First-principles data

We ran binary-encounter-Bethe (BEB) theory on Hartree-Fock orbitals with an ωB97M-V threshold on gaseous HfCl3Br (name: bromotrichlorohafnium) (remark: not checked against measurements; Hartree-Fock's electronic state may differ from DFT's) and found that its Maxwell-averaged electron ionisation rate coefficient ⟨σv⟩ at Te = 2 eV is 2.4e-16 m³/s, its Maxwell-averaged electron ionisation rate coefficient ⟨σv⟩ at Te = 3 eV is 2.6e-15 m³/s, its Maxwell-averaged electron ionisation rate coefficient ⟨σv⟩ at Te = 5 eV is 2e-14 m³/s and its Maxwell-averaged electron ionisation rate coefficient ⟨σv⟩ at Te = 10 eV is 1.1e-13 m³/s. When gaseous AlH2(iBu) (name: dihydrido(isobutyl)aluminium) is calculated with binary-encounter-Bethe (BEB) theory on Hartree-Fock orbitals with an ωB97M-V threshold (remark: not checked against measurements), the Maxwell-averaged electron ionisation rate coefficient ⟨σv⟩ at Te = 2 eV is 3.2e-16 m³/s, the Maxwell-averaged electron ionisation rate coefficient ⟨σv⟩ at Te = 3 eV is 2.8e-15 m³/s, the Maxwell-averaged electron ionisation rate coefficient ⟨σv⟩ at Te = 5 eV is 1.9e-14 m³/s and the Maxwell-averaged electron ionisation rate coefficient ⟨σv⟩ at Te = 10 eV is 1e-13 m³/s. When gaseous Ge(SMe)4 (name: tetrakis(methanethiolato)germane) is calculated with binary-encounter-Bethe (BEB) theory on Hartree-Fock orbitals with an ωB97M-V threshold (remark: not checked against measurements), the Maxwell-averaged electron ionisation rate coefficient ⟨σv⟩ at Te = 2 eV is 1.1e-15 m³/s, the Maxwell-averaged electron ionisation rate coefficient ⟨σv⟩ at Te = 3 eV is 7.8e-15 m³/s, the Maxwell-averaged electron ionisation rate coefficient ⟨σv⟩ at Te = 5 eV is 4.6e-14 m³/s and the Maxwell-averaged electron ionisation rate coefficient ⟨σv⟩ at Te = 10 eV is 2.2e-13 m³/s. We ran binary-encounter-Bethe (BEB) theory on Hartree-Fock orbitals with an ωB97M-V threshold on gaseous HN3 (name: hydrazoic acid) (remark: not checked against measurements) and found that its Maxwell-averaged electron ionisation rate coefficient ⟨σv⟩ at Te = 2 eV is 7.4e-17 m³/s, its Maxwell-averaged electron ionisation rate coefficient ⟨σv⟩ at Te = 3 eV is 6.6e-16 m³/s, its Maxwell-averaged electron ionisation rate coefficient ⟨σv⟩ at Te = 5 eV is 4.7e-15 m³/s and its Maxwell-averaged electron ionisation rate coefficient ⟨σv⟩ at Te = 10 eV is 2.7e-14 m³/s. When gaseous SiClBr3 (name: tribromochlorosilane) is calculated with binary-encounter-Bethe (BEB) theory on Hartree-Fock orbitals with an ωB97M-V threshold (remark: not checked against measurements), the Maxwell-averaged electron ionisation rate coefficient ⟨σv⟩ at Te = 2 eV is 3.1e-16 m³/s, the Maxwell-averaged electron ionisation rate coefficient ⟨σv⟩ at Te = 3 eV is 3.1e-15 m³/s, the Maxwell-averaged electron ionisation rate coefficient ⟨σv⟩ at Te = 5 eV is 2.2e-14 m³/s and the Maxwell-averaged electron ionisation rate coefficient ⟨σv⟩ at Te = 10 eV is 1.2e-13 m³/s. When gaseous InH3(C2H4) (name: (ethylene)trihydridoindium) is calculated with binary-encounter-Bethe (BEB) theory on Hartree-Fock orbitals with an ωB97M-V threshold (remark: not checked against measurements), the Maxwell-averaged electron ionisation rate coefficient ⟨σv⟩ at Te = 2 eV is 3.6e-16 m³/s, the Maxwell-averaged electron ionisation rate coefficient ⟨σv⟩ at Te = 3 eV is 2.7e-15 m³/s, the Maxwell-averaged electron ionisation rate coefficient ⟨σv⟩ at Te = 5 eV is 1.6e-14 m³/s and the Maxwell-averaged electron ionisation rate coefficient ⟨σv⟩ at Te = 10 eV is 7.8e-14 m³/s. We ran binary-encounter-Bethe (BEB) theory on Hartree-Fock orbitals with an ωB97M-V threshold on gaseous ZrS2 (name: zirconium disulfide) (remark: not checked against measurements; Hartree-Fock's electronic state may differ from DFT's) and found that its Maxwell-averaged electron ionisation rate coefficient ⟨σv⟩ at Te = 2 eV is 1.1e-15 m³/s, its Maxwell-averaged electron ionisation rate coefficient ⟨σv⟩ at Te = 3 eV is 7e-15 m³/s, its Maxwell-averaged electron ionisation rate coefficient ⟨σv⟩ at Te = 5 eV is 3.5e-14 m³/s and its Maxwell-averaged electron ionisation rate coefficient ⟨σv⟩ at Te = 10 eV is 1.4e-13 m³/s. When gaseous RuCpCl(CO)2 (name: dicarbonylchloro(cyclopentadienyl)ruthenium) is calculated with binary-encounter-Bethe (BEB) theory on Hartree-Fock orbitals with an ωB97M-V threshold (remark: not checked against measurements; Hartree-Fock's electronic state may differ from DFT's), the Maxwell-averaged electron ionisation rate coefficient ⟨σv⟩ at Te = 2 eV is 7e-16 m³/s, the Maxwell-averaged electron ionisation rate coefficient ⟨σv⟩ at Te = 3 eV is 4.9e-15 m³/s, the Maxwell-averaged electron ionisation rate coefficient ⟨σv⟩ at Te = 5 eV is 3e-14 m³/s and the Maxwell-averaged electron ionisation rate coefficient ⟨σv⟩ at Te = 10 eV is 1.5e-13 m³/s.